First-principles data

Formula	Symmetry	System	Method	Remark	Surface energy [J/m2]	expt.
BaPtSi$_{3}$(100) surface	I4mm, No. 107	4.4 Å film	DFT-r2SCAN	-	0.8	-
argutite (germanium dioxide)	-	(100) face, 6.7 Å film	LAK	doubtful: it includes the strain energy of another functional's geometry	1.2	-
tetragonal strontium titanate(100) surface	I4/mcm, No. 140	8.3 Å film	MACE-MPA-0 (machine-learned potential)	-	1.0	-
Ta$_{3}$CN$_{2}$(010) surface	Amm2, No. 38	13.8 Å film	PW91	doubtful: it includes the strain energy of another functional's geometry	3.3	-
wurtzite BP	P63mc	(11-20) surface, 8.0 Å film	DFT-PBE	-	1.6	-
LuZr	Cm	(010) surface, 8.2 Å film	PET-OMat-S (machine-learned potential)	-	1.2	-
GeSi$_{4}$C(010) surface	Imm2, No. 44	3.7 Å film	PET-OMat-S (machine-learned potential)	-	1.0	-
CdMgO$_{2}$(10$\bar{1}$0) surface	R$\bar{3}$m, No. 166	3.6 Å film	MACE-MPA-0 (machine-learned potential)	-	1.2	-
W$_{3}$GeSi$_{5}$(010) surface	Fmm2, No. 42	20.7 Å film	DFT (LDA)	doubtful: it includes the strain energy of another functional's geometry	2.7	-
SnSi3CGe3	Cm	(010) surface, 9.5 Å film	PET-OMat-S (machine-learned potential)	-	0.7	-
WTiO$_{4}$(100) surface	I$\bar{4}$m2, No. 119	7.9 Å film	DFT-r2SCAN	doubtful: it includes the strain energy of another functional's geometry	1.0	-
Hf$_{3}$Sb(0001) surface	P6$_{3}$/mmc, No. 194	5.1 Å film	DFT-PBE	-	1.2	-
TaNbAsP(100) surface	Imm2, No. 44	10.1 Å film	DFT-PBE	doubtful: it includes the strain energy of another functional's geometry	2.3	-
silver carbonate(001) surface	P2$_{1}$/m, No. 11	4.9 Å film	DFT-PBEsol	-	0.4	-
cristobalite silica(100) surface	P4$_{1}$2$_{1}$2, No. 92	7.6 Å film	non-SCC DFTB (tight binding)	-	0.6	SiO2 (amorphous): mean surface energy 0.26 J/m² (siloxane (Si-O-Si) surface)
Ag$_{2}$GaSn(11$\bar{2}$0) surface	P$\bar{6}$m2, No. 187	4.8 Å film	PET-OMAD-S (machine-learned potential)	-	0.6	-
tantalum pentoxide(010) surface	Cmmm, No. 65	6.5 Å film	DFT-PBEsol	-	0.8	-
TiTaC2	R-3m	(11-20) surface, 9.4 Å film	DFT-PBE	-	3.5	-
ZrTiGeSi$_{3}$(100) surface	C2, No. 5	6.5 Å film	DFT-PBE	doubtful: it includes the strain energy of another functional's geometry	1.6	-
Au$_{5}$Ag(100) surface	C2/m, No. 12	21.5 Å film	DFT-PBE	-	0.7	-
Na2S	Fm-3m	(110) surface, 11.3 Å film	DFT-PBEsol	doubtful: it includes the strain energy of another functional's geometry	0.4	-
Ge$_{2}$SiN$_{4}$(010) surface	P2$_{1}$/m, No. 11	6.1 Å film	DFT-PBE	-	2.0	-
TlBiS2	R-3m	(11-20) surface, 4.1 Å film	DFT-PBE	doubtful: it includes the strain energy of another functional's geometry	0.2	-
Ni$_{2}$AuSn(110) surface	Fm$\bar{3}$m, No. 225	8.6 Å film	DFT-PBEsol	-	1.2	-